Simulation summary

* reaction Cu(P(CH3)3)(acac)* → Cu(CH3C(O)CHC(CH2)O)(P(CH3)3)* + H* on Al-terminated θ-CuAl2(001) precovered with 2.7 CH3CH(CH2)CH3 per nm², 1.83 nm² cell, acac: acetylacetonate: harmonic transition-state theory on rev-vdW-DF2 (remark: this method missed its lab check on clean surfaces' barriers; the surface itself rearranges; a bond is so stretched that an adsorbate may be little more than its pieces; the layer rearranges into a higher form than its reference, and a lower one may exist; an adsorbed state may be short-lived; it may split as it lands; the search may have missed a lower arrangement of the layer; may be too fast, as any rise to the separated fragments isn't counted) log10(kf/s⁻¹) at 200 °C -3.8, log10(kf/s⁻¹) at 300 °C -0.9, log10(kf/s⁻¹) at 400 °C 1.2
* reaction Ru(C6H6)(chd)* → Ru(cyclo[CCHCHCHCHCH])(chd)* + H* on Al-terminated RuAl(100) precovered with 14.9 Al per nm², 1.61 nm² cell, chd: 1,3-cyclohexadiene: harmonic transition-state theory on r2SCAN+rVV10//rev-vdW-DF2 (remark: the same calculation in rev-vdW-DF2 missed its lab check on clean surfaces' barriers; the layer is metastable; may be too fast, as any rise to the separated fragments isn't counted) log10(kf/s⁻¹) at 200 °C 2.4, log10(kf/s⁻¹) at 300 °C 4.1, log10(kf/s⁻¹) at 400 °C 5.3, log10 γ at 300 °C, γ = reaction probability per gas-surface collision -6.3
* reaction Cu(hfac)(vtms)* → Cu(CF3C(O)CC(CF3)O)(vtms)* + H* on Al/Cu-terminated η2-CuAl(001) (axes b < c < a), hfac: hexafluoroacetylacetonate, vtms: vinyltrimethylsilane, SiC5H12: harmonic transition-state theory on RPBE//rev-vdW-DF2 (remark: the barrier may be too low, as DFT didn't follow the whole path; a much lower path may exist; it probably has a faster way to split) log10(kf/s⁻¹) at 200 °C -2.2, log10(kf/s⁻¹) at 300 °C 0.5, log10(kf/s⁻¹) at 400 °C 2.5, log10 of the reverse reaction rate per site in s⁻¹ at unit coverages and 300 °C 5.9, log10 γ at 300 °C, γ = reaction probability per gas-surface collision -7.7
* reaction Al(CH₃)₂Cl* → Al(CH₃)Cl* + CH₃* on Al/Ni-terminated NiAl(110) precovered with 8.5 CO per nm², supercell area of 0.94 nm²: harmonic transition-state theory on optB88-vdW//rev-vdW-DF2 (remark: the same calculation in rev-vdW-DF2 missed its lab check on clean surfaces' barriers; the barrier may be too high, as the path starts above the reactants' lowest state; may be too fast, as any rise to the separated fragments isn't counted) log10(kf/s⁻¹) at 200 °C 4.6, log10(kf/s⁻¹) at 300 °C 6.0, log10(kf/s⁻¹) at 400 °C 6.9
* dissociation of adsorbed Ta(N(CH₃)₂)5(NH₃) into adsorbed Ta(N(CH₃)₂)5 and adsorbed NH₃ on N-terminated ε-TaN(10-11): harmonic transition-state theory on rev-vdW-DF2 (remark: this method missed its lab check on barriers) log10(kf/s⁻¹) at 200 °C 8.6, log10(kf/s⁻¹) at 300 °C 9.0, log10(kf/s⁻¹) at 400 °C 9.2
* reaction Rh(CH2CHCHCH2)(Cp)* + O* → Rh(CH2CHCHCH2)* + cyclo[CH(O)CHCHCHCH]* on Rh(211): harmonic transition-state theory on rev-vdW-DF2 (remark: this method missed its lab check on barriers; the path may rise further; a much lower path may exist; only an estimate, as no saddle converged) log10 of the forward rate constant in site⁻¹ s⁻¹ at 200 °C and unit coverages -17.2, log10 of the forward rate constant in site⁻¹ s⁻¹ at 300 °C and unit coverages -12.2, log10 of the forward rate constant in site⁻¹ s⁻¹ at 400 °C and unit coverages -8.6, log10 of the reverse reaction rate per site in s⁻¹ at unit coverages and 300 °C -13.3
* reaction Ti(N(CH3)2)Cl2* → Ti(N(CH3)2)Cl* + Cl* on Si-terminated C49-TiSi2(021) (axes a < c < b): harmonic transition-state theory on RPBE//rev-vdW-DF2 log10(kf/s⁻¹) at 200 °C 8.5, log10(kf/s⁻¹) at 300 °C 9.1, log10(kf/s⁻¹) at 400 °C 9.6, log10 of the reverse reaction rate per site in s⁻¹ at unit coverages and 300 °C 7.7
* CNH₂* decomposition to NH₂* + C* on Mo/Si-terminated MoSi₂ (110) of the tetragonal polymorph: harmonic transition-state theory on rev-vdW-DF2 (remark: this method missed its lab check on barriers) log10(kf/s⁻¹) at 200 °C 1.0, log10(kf/s⁻¹) at 300 °C 3.2, log10(kf/s⁻¹) at 400 °C 4.8, log10 of the reverse reaction rate per site in s⁻¹ at unit coverages and 300 °C 0.4